First-principles data

Within HSE06 hybrid DFT, Mg₂RuH₆ (Fm3̄m) is found to have a unit-cell parameter a of 6.577 Å, a crystallographic density Dx of 3.636 g/cm3, a nearest-neighbor distance averaged over all atoms of 1.814 Å, a minimum distance from Mg to its nearest neighbors of 2.325 Å and a d_max from Mg to its first coordination shell of 2.325 Å.
Within r2SCAN meta-GGA, Nb₃Co₂Rh (Cm) (at 6 GPa) is found to have a unit-cell parameter a of 9.377 Å, a unit-cell parameter b of 5.498 Å, a unit cell dimension c of 7.198 Å, a crystallographic density Dx of 9.762 g/cm3, a nearest-neighbor distance averaged over all atoms of 2.601 Å and a minimum distance from Rh to its nearest neighbors of 2.643 Å.
Within HSE06 hybrid DFT, Ca3ScNSb2 (Immm) (+1% uniaxial strain along [010]) is found to have a unit-cell parameter a of 4.487 Å, a unit-cell parameter b of 4.765 Å, a unit cell dimension c of 16.00 Å, a crystallographic density Dx of 4.103 g/cm3, a nearest-neighbor distance averaged over all atoms of 2.613 Å and a minimum distance from Ca to its nearest neighbors of 2.382 Å.
Within r2SCAN meta-GGA, Pb₂HfSnO₆ (P4/mmm) is found to have a unit-cell parameter a of 4.110 Å, a unit cell dimension c of 8.159 Å, a crystallographic density Dx of 9.729 g/cm3 and a nearest-neighbor distance averaged over all atoms of 2.211 Å.
Within r2SCAN meta-GGA, Mg₂PbZnTe₄ (Pm) is found to have a unit-cell parameter a of 7.613 Å, a unit-cell parameter b of 4.533 Å, a unit cell dimension c of 8.703 Å, a crystallographic density Dx of 5.065 g/cm3, a nearest-neighbor distance averaged over all atoms of 2.753 Å and a lattice angle β of the conventional cell of 114.8 degrees.
TaNbSi₃C₅ (P3m1) (+1% uniaxial strain along [1-100]) was studied in r2SCAN meta-GGA, where its unit-cell parameter a equals 3.209 Å, its unit cell dimension c equals 13.54 Å, its crystallographic density Dx equals 5.789 g/cm3, its nearest-neighbor distance averaged over all atoms equals 1.940 Å, its minimum distance from C to its nearest neighbors equals 1.894 Å and its d_max from C to its first coordination shell equals 2.148 Å.
Within r2SCAN meta-GGA, Sc₅Ge₃ (P6₃/mcm) (-1.5% biaxial strain in the (0001) plane) is found to have a unit-cell parameter a of 7.817 Å, a unit cell dimension c of 5.946 Å, a crystallographic density Dx of 4.673 g/cm3, a nearest-neighbor distance averaged over all atoms of 2.726 Å, a minimum distance from Ge to its nearest neighbors of 2.693 Å and a d_max from Ge to its first coordination shell of 3.398 Å. In the lab, unstrained Sc5Ge3 (hexagonal, P63/mcm) shows a = 7.94, c = 5.88 Å.
Within r2SCAN meta-GGA, CoV (Pm3̄m) is found to have a unit-cell parameter a of 2.889 Å, a crystallographic density Dx of 7.567 g/cm3 and a nearest-neighbor distance averaged over all atoms of 2.502 Å.